Calculations on the Mössbauer hyperfine parameters of 189Os in skutterudite SrOs4Sb12 with DFT-r2SCAN yield an Os quadrupole interaction eQV_zz of 9.20 mm/s, a Vzz(Os) of 12.9 ×10²¹ V/m² and an electric field gradient asymmetry η at the osmium nucleus of 0.00.
Calculations on the Mössbauer hyperfine parameters of 189Os in K3NaOsO6 (R-3c, No. 167) with DFT-r2SCAN yield an Os quadrupole interaction eQV_zz of -1.82 mm/s, a Vzz(Os) of -2.56 ×10²¹ V/m² and an electric field gradient asymmetry η at the osmium nucleus of 0.00.
Calculations on the Mössbauer hyperfine parameters of 189Os in Sr6ZnOs2O12 (C2/m, No. 12) with DFT-r2SCAN yield an Os quadrupole interaction eQV_zz of 1.95 mm/s, a Vzz(Os) of 2.74 ×10²¹ V/m² and an electric field gradient asymmetry η at the osmium nucleus of 0.30.
With r²SCAN+rVV10, we obtain for the Mössbauer hyperfine parameters of 121Sb in Y6MnSb2 (P-62m, No. 189) a Sb quadrupole interaction eQV_zz of -0.48 mm/s and a Vzz(Sb) of 1.11 ×10²¹ V/m².
With DFT-r2SCAN, we obtain for the 189Os Mössbauer spectrum of Ce2Ni3Os (R-3m) an Os quadrupole interaction eQV_zz of -23.84 mm/s, a Vzz(Os) of -33.5 ×10²¹ V/m² and an electric field gradient asymmetry η at the osmium nucleus of 0.00.
Calculations on the Mössbauer hyperfine parameters of 189Os in Er3Os4Ge13 (Pm-3n, No. 223) with DFT-r2SCAN yield an Os quadrupole interaction eQV_zz of 2.02 mm/s, a Vzz(Os) of 2.83 ×10²¹ V/m² and an electric field gradient asymmetry η at the osmium nucleus of 0.00.
With r²SCAN+rVV10, we obtain for the Mössbauer hyperfine parameters of 189Os in TlCu2OsCl8 (P-1, No. 2) an Os quadrupole interaction eQV_zz of 13.47 mm/s, a Vzz(Os) of 18.9 ×10²¹ V/m² and an electric field gradient asymmetry η at the osmium nucleus of 0.17.
With r²SCAN+rVV10, we obtain for the Mössbauer hyperfine parameters of 189Os in NaLa6OsI12 (R-3, No. 148) an Os quadrupole interaction eQV_zz of -0.27 mm/s, a Vzz(Os) of -0.37 ×10²¹ V/m² and an electric field gradient asymmetry η at the osmium nucleus of 0.00.
With DFT-r2SCAN, we obtain for the Mössbauer hyperfine parameters of 189Os in Sr2OsN4 (P2_1/m, No. 11) an Os quadrupole interaction eQV_zz of 4.81 mm/s, a Vzz(Os) of 6.75 ×10²¹ V/m² and an electric field gradient asymmetry η at the osmium nucleus of 0.88.
With DFT-r2SCAN, we obtain for the Mössbauer hyperfine parameters of 189Os in Ba3Y2OsO9 (P-3m1, No. 164) an Os quadrupole interaction eQV_zz of -1.44 mm/s, a Vzz(Os) of -2.03 ×10²¹ V/m² and an electric field gradient asymmetry η at the osmium nucleus of 0.00.
Calculations on the 189Os Mössbauer spectrum of LaOsN3 (P21/c) with DFT-r2SCAN yield an Os quadrupole interaction eQV_zz of 19.22 mm/s, a Vzz(Os) of 27.0 ×10²¹ V/m² and an electric field gradient asymmetry η at the osmium nucleus of 0.34.
With DFT-r2SCAN, we obtain for the Mössbauer hyperfine parameters of 189Os in Na2Tl3OsO6 (C2/m, No. 12) an Os quadrupole interaction eQV_zz of 7.62 mm/s, a Vzz(Os) of 10.7 ×10²¹ V/m² and an electric field gradient asymmetry η at the osmium nucleus of 0.92.
Calculations on the Mössbauer hyperfine parameters of 189Os in Cs3OsF7 (P4/mbm, No. 127) with DFT-r2SCAN yield an Os quadrupole interaction eQV_zz of 33.34 mm/s, a Vzz(Os) of 46.8 ×10²¹ V/m² and an electric field gradient asymmetry η at the osmium nucleus of 0.11.
Calculations on the 189Os Mössbauer spectrum of Pa2Os3Si (R-3m) with DFT-r2SCAN yield an Os quadrupole interaction eQV_zz of 18.70 mm/s, a Vzz(Os) of 26.3 ×10²¹ V/m² and an electric field gradient asymmetry η at the osmium nucleus of 0.48.
With DFT-r2SCAN, we obtain for the Mössbauer hyperfine parameters of 189Os in La5Os2O12 (C2/m, No. 12) an Os quadrupole interaction eQV_zz of -27.81 mm/s, a Vzz(Os) of -39.0 ×10²¹ V/m² and an electric field gradient asymmetry η at the osmium nucleus of 0.88.
With DFT-r2SCAN, we obtain for the Mössbauer hyperfine parameters of 189Os in Cs2OsF6 (cesium hexafluoroosmate(IV)) (P-3m1, No. 164) an Os quadrupole interaction eQV_zz of 28.08 mm/s, a Vzz(Os) of 39.4 ×10²¹ V/m² and an electric field gradient asymmetry η at the osmium nucleus of 0.33.